A Cr substitutional on Zr (CrZr) in monoclinic zirconium dioxide (charge -2, spin 2, about C1 symmetry, nucleus: Zr with 7 O at 2.05 to 2.32 Å, 3.52 Å from the atom with the most spin) was studied in r2SCAN on HSE06 geometries (remark: hardly checked against measurements for such a metal; the isotropic part lacks core polarization; in a test radical the isotropic part was over 25% off the all-electron value), where its anisotropic component (A∥ − A_iso)/2 of the ⁹¹Zr hyperfine tensor equals -0.17 MHz.